Simulation summary

We ran DFT (LDA) on the Bᵢ× defect in tetragonal VCoPt₁₄ (P4/mmm) (32-atom cell, from the pure elements) (remark: doubtful: it includes the strain energy of another functional's geometry) and found that its E_form is -0.73 eV. When the V_{Ni}× defect in tetragonal BaIrNiAs₂ (I4̄m2) (25-atom cell, from the pure elements) is calculated with MACE-MPA-0 (machine-learned potential), the E_form is 0.72 eV. When the V_{Cd}× defect (site 6 of 7) in rhombohedral Cd₇ZnS₇Te (R3m) (48-atom cell, from the pure elements) is calculated with PBEsol+D3 (remark: doubtful: it includes the strain energy of another functional's geometry), the E_form is 3.96 eV. We ran DFT-PBEsol on a neutral O vacancy (site 2 of 3) in Ba3Rh2O7 (I4/mmm) (24-atom cell, from the pure elements) (remark: doubtful) and found that its E_form is 3.03 eV. We ran DFT (r2SCAN) on the V_{Si}× defect (site 8 of 8) in triclinic SnSi₈C (P1) (30-atom cell, from the pure elements) and found that its E_form is 3.77 eV. We ran r2SCAN+rVV10 on the V_{Au}× defect (site 1 of 3) in tetragonal Ca₂Au₄AgAl₃ (P4̄m2) (30-atom cell, from the pure elements) and found that its E_form is 1.22 eV. We ran r2SCAN+rVV10 on the Cr_{Ti}× defect in rhombohedral Ti₂Cr₂CN₃ (R3̄m) (32-atom cell, from the pure elements) and found that its E_form is 2.29 eV. We ran DFT-PBEsol on the In_{Ba}× defect in trigonal Ba₂Ag₃In₆ (P31m) (33-atom cell, from the pure elements) and found that its E_form is 2.31 eV. When a neutral La-on-Al antisite (next to 8 Al and 1 Fe) in LaFeAl11 (P-1) (26-atom cell, from the pure elements) is calculated with hybrid DFT (HSE06) (remark: doubtful: it includes the strain energy of another functional's geometry), the E_form is 1.81 eV. We ran hybrid DFT (HSE06) on a neutral In vacancy in La3In4Ge (I4/mcm) (32-atom cell, from the pure elements) (remark: doubtful: it includes the strain energy of another functional's geometry) and found that its E_form is 1.39 eV. We ran rVV10 on the Te_{Se}× defect (site 3 of 3) in trigonal TiMoSe₃Te (P3m1) (24-atom cell, from the pure elements) and found that its E_form is 0.72 eV. We ran hybrid DFT (HSE06) on the Sb_{Sc}× defect in trigonal Sc₂GeSb₂Te₇ (P3̄m1) (36-atom cell, from the pure elements) (remark: doubtful: it includes the strain energy of another functional's geometry) and found that its E_form is 2.84 eV. When the V_{Te}× defect (site 3 of 4) in monoclinic Cd₄Hg₃Se₃Te₄ (Cm) (42-atom cell, from the pure elements) is calculated with rev-vdW-DF2 (remark: doubtful: it includes the strain energy of another functional's geometry), the E_form is 0.95 eV. When the Arᵢ× defect in tetragonal InAlP₂ (P4̄m2) (32-atom cell, from the pure elements) is calculated with PET-OMAD-S (machine-learned potential), the E_form is 4.28 eV. We ran PET-OMat-S (machine-learned potential) on the V_{Cu}× defect in monoclinic CuCd₂GaS₄ (Cm) (32-atom cell, from the pure elements) and found that its E_form is 0.80 eV. When the V_{S}× defect (site 2 of 3) in monoclinic FeTa₂S₆ (C2/m) (27-atom cell, from the pure elements) is calculated with rVV10, the E_form is 2.03 eV. When a neutral Se vacancy (site 2 of 5) in Pt4S2Se5Te (P3m1) (36-atom cell, from the pure elements) is calculated with rVV10, the E_form is 1.78 eV. We ran DFT-PBEsol on the Zn_{As}× defect (4-fold site) in tetragonal Ba₂Pd₄ZnAs₃ (P4̄m2) (30-atom cell, from the pure elements) and found that its E_form is 1.05 eV. We ran DFT-PBEsol on the V_{Pt}× defect (site 1 of 3) in rhombohedral Yb₃Pt₄ (R3̄) (28-atom cell, Yb-rich) and found that its E_form is -0.42 eV. We ran BEEF-vdW on the V_{Ni}× defect in cubic ScNi₄Au (F4̄3m) (24-atom cell, from the pure elements) (remark: doubtful: it includes the strain energy of another functional's geometry) and found that its E_form is 1.10 eV. We ran rev-vdW-DF2 on a neutral F interstitial in TaW4S9Te (R3m) (45-atom cell, from the pure elements) (remark: doubtful: it includes the strain energy of another functional's geometry) and found that its E_form is -1.09 eV. When a neutral N interstitial in Mn2AuC (P63/mmc) (32-atom cell, from the pure elements) is calculated with DFT (r2SCAN), the E_form is 2.30 eV. We ran DFT-PBEsol on the V_{Pt}× defect in tetragonal TiFePt₂ (P4/mmm) (32-atom cell, from the pure elements) (remark: doubtful) and found that its E_form is 3.13 eV. We ran TM on the Tlᵢ× defect in cubic Fr₂ScTlBr₆ (Fm3̄m) (30-atom cell, from the pure elements) (remark: doubtful: it includes the strain energy of another functional's geometry) and found that its E_form is 2.01 eV. When the Ti_{In}× defect in hexagonal Ti₄ZnInN₂ (P6̄m2) (32-atom cell, from the pure elements) is calculated with SevenNet-0 (machine-learned potential), the E_form is 0.44 eV. We ran DFT-PBEsol on the V_{Si}× defect in orthorhombic Ge₃Si₂C₃ (Fmm2) (64-atom cell, from the pure elements) and found that its E_form is 2.60 eV. When a neutral C interstitial in Pd6Sn2P (P31m) (27-atom cell, from the pure elements) is calculated with rev-vdW-DF2 (remark: doubtful: it includes the strain energy of another functional's geometry), the E_form is 3.93 eV. When the Y_{Pd}× defect in monoclinic YPd₄Zn₈ (C2/m) (26-atom cell, from the pure elements) is calculated with DFT-PBEsol, the E_form is 1.82 eV. When the V_{N}× defect in rhombohedral Zr₅C₃N₂ (R3̄m) (40-atom cell, from the pure elements) is calculated with OFR2 (remark: doubtful: it includes the strain energy of another functional's geometry), the E_form is 3.52 eV. We ran HSE06+D3(BJ) on the V_{Hf}× defect (site 1 of 4) in trigonal Hf₄ZrS₉Te (P3m1) (45-atom cell, from the pure elements) (remark: doubtful: it includes the strain energy of another functional's geometry) and found that its E_form is 5.23 eV. When the Nᵢ× defect in tetragonal La₂Pt₄GeSi₃ (P4̄m2) (30-atom cell, from the pure elements) is calculated with hybrid DFT (HSE06) (remark: doubtful: it includes the strain energy of another functional's geometry), the E_form is 0.59 eV. We ran DFT-PBEsol on the V_{Mg}× defect in tetragonal MgTaRh₂ (I4/mmm) (32-atom cell, from the pure elements) and found that its E_form is 2.10 eV.